Calculated properties

Task: estimate the r2SCAN meta-GGA result for GaMgSrGe₂ (I-4m2, no. 119).
Answer: real permittivity ε′ at 633 nm 10 and absorptive part ε_2 of the complex permittivity for 633 nm light 20

Q: What does r2SCAN+rVV10 shifted to the HSE06 gap give for Ba₅Sb₂OS (P4/mmm, no. 123)?
A: The static refractive index n(0) is 2.67, the optical permittivity ε_opt is 7.15, the n at 589 nm is 3.21, the birefringence in the long-wavelength limit is 0.000, the Δn(589 nm) is 0.172 and the direct-transition absorption onset at α = 1 × 10⁴ cm⁻¹ is 1.18 eV.

Q: What does r2SCAN meta-GGA give for SnPt₁₂Mn₃ (P4/mmm, no. 123)?
A: The bare plasma frequency ω_pl is 3.68 eV, the root-mean-square Fermi velocity is 3.30 ×10⁵ m/s, the product of electrical resistivity ρ and carrier mean free path λ is 13.5 ×10⁻¹⁶ Ω m², the plasma frequency along the direction where it is lowest is 3.03 eV, the maximum plasma energy ħω_p is 3.97 eV and the resistivity scaling figure of merit ρλ for the best axis is 11.9 ×10⁻¹⁶ Ω m².

Q: What does r2SCAN meta-GGA give for Mg2As2O5 (P-1)?
A: The average electron effective mass is 1.20 m_0.

Task: estimate the r2SCAN shifted to the HSE06 gap + SOC result for ordered Cd₀.₅Zn₀.₅Te (P-4m2, no. 115).
Answer: static refractive index n(0) 2.72, optical permittivity ε_opt 7.38, n at 589 nm 3.03, birefringence in the long-wavelength limit 0.011, Δn(589 nm) 0.028 and direct-transition absorption onset at α = 1 × 10⁴ cm⁻¹ 1.66 eV

Q: What does r2SCAN meta-GGA give for Ir₅NbHf₆ (Cmmm, no. 65)?
A: The DOS at E_F is 0.50 per eV per atom.

Q: What does r2SCAN+rVV10 give for HgTeI (C2/m, no. 12)?
A: The m_e* at 24° from [101] is 0.16 m_0, the effective electron mass in the b direction is 0.18 m_0 and the m_e* at 4° from [10−1] is 0.32 m_0.

Task: estimate the r2SCAN meta-GGA result for SnNi₂Mg (Fm-3m, no. 225).
Answer: real permittivity ε′ at 633 nm 2.6 and absorptive part ε_2 of the complex permittivity for 633 nm light 9.7